Q: What does ωB97M-V//r2SCAN+rVV10 with a CCSD(T) cluster correction give for the etch step (*O)SiF3 + HF(g) + H2O(g) → *OH + H2O(g) + SiF4(g) (HF breaking the last Si-O back bond, with H2O as the proton's relay; once the site has reacted with 1 HF) on OH-covered amorphous SiO<sub>2</sub> (4.1 nm⁻²) (four-coordinate silicon site, initial bond distances 1.56, 1.57 and 1.57 Å to fluorine and 1.59 Å to oxygen, 1.45 nm² cell) (remark: r2SCAN+rVV10 missed its lab check on barriers; a barrierless path may exist; one patch of a glass that a learned potential made; one site of one small amorphous model; the surface is metastable, as it has a lower form)?
A: The reverse barrier (from the adsorbed products) is 0.32 eV.

Task: estimate the r2SCAN+rVV10 result for the etch step (*N)2(*NH)SiF + HCl(g) → (*N)(*NH)SiClF + *NH (HCl breaking the Si-N back bond (to *N)) on β-Si<sub>3</sub>N<sub>4</sub>(0001) with 6.0 × 10^14 cm⁻² NH<sub>2</sub> and 6.0 × 10^14 cm⁻² NH (cell area 1.50 nm²) (remark: this method missed its lab check on barriers; a higher saddle may lie on the way; the saddle covers only a later part of the step; the saddle covers only part of the step).
Answer: reverse barrier 0.28 eV

Q: What does HSE06-D3(BJ)//r2SCAN+rVV10 give for the ligand transfer O* + COCl2 → O-COCl* + Cl*, which hands Cl to a top Al atom (originally bonded to 3 O) on clean α-Al<sub>2</sub>O<sub>3</sub>(0001) (cell area 1.37 nm²) (remark: not checked against measurements; includes a rearrangement of the surface; the barrier may be largely the molecule's release from another site)?
A: The reverse barrier is 2.23 eV.

Q: What does rev-vdW-DF2//r2SCAN+rVV10 give for the etch step H(g) → H (on the site's own Si), with the surface's Si-Si (the named bond) parted (the first reaction of H• near the Si-Si back bond of (*Si)2SiCl2; once the site has reacted with 1 Cl2) on Si(111):Cl with one Cl per top Si (cell area 1.15 nm²) (remark: r2SCAN+rVV10 missed its lab check on barriers; an adsorbed atom starts beneath the surface; another bond may react more easily; includes the strain of a crowded layer; semilocal DFT tends to lower or remove radicals' barriers)?
A: The reverse barrier is 2.40 eV.

Q: What does DFT (r2SCAN) give for a Si dangling bond (Si_2O≡Si•) near the interface of the HfO<sub>2</sub>/SiO<sub>2</sub> stack with Si(001) (model 2) (0.5 Å into the Si from interface 1, the upper (001) face of Si against SiO2, total charge 0, reaction: Si• + NH3 → Si-NH2 + H) (remark: one path at one site in one model; the bonds that change differ from those named; the released atom ends up bonded, not free; not checked against measurements)?
A: The reverse barrier is 1.43 eV.

Task: estimate the HSE06-D3(BJ)//r2SCAN+rVV10 result for the etch step (*Ge)GeF3 + HF(g) + NH3(g) → *GeH + GeF4(g) + NH3(g) (HF breaking the last Ge-Ge back bond, with NH3 as the proton's relay; once the site has reacted with 2 HF) on H/Ge(100)-(2×1) with H-Ge-Ge-H dimers (in-plane cell area of 1.28 nm²) (remark: r2SCAN+rVV10 missed its lab check on barriers; a higher saddle may lie on the way; may include the relief of strain in an etched pit; the saddle covers only part of the step).
Answer: reverse barrier (from the adsorbed products) 0.57 eV

Task: estimate the DFT (r2SCAN) result for a Si₂Ge-back-bonded Ge dangling bond near the interface of SiO<sub>2</sub> with strain-free Si<sub>0.75</sub>Ge<sub>0.25</sub>(001) (1.4 Å into the Si0.75Ge0.25 from interface 1, total charge +1, reaction: Ge-H + H in a bond of the channel → bare Ge + H2) (remark: one path at one site in one model; the same calculation in HSE06 missed its lab check).
Answer: reverse barrier 0.78 eV

Task: estimate the r2SCAN+rVV10 result for the reaction GaCl3(g) → GaCl2* + Cl* (dissociative adsorption; GaCl2 goes to the As atom and Cl to the Ga atom) at two bonded surface atoms (bare Ga and bare As) on clean GaAs (111)A substrate with the (2×2) surface structure (surface supercell of 1.66 nm²) (remark: this method missed its lab check on barriers; other bonds change too).
Answer: reverse barrier 0.80 eV

Task: estimate the r2SCAN+rVV10 result for the ligand transfer F* + SiCl4 → Cl* + SiFCl3, which hands Cl to a top Li atom (originally bonded to 5 F) on LiF(100) surface (cell area 1.18 nm²) (remark: this method missed its lab check on barriers; a higher saddle may lie on the way; a lower path may exist; the saddle covers only a later part of the step; the saddle covers only part of the step).
Answer: reverse barrier (from the adsorbed products) 1.21 eV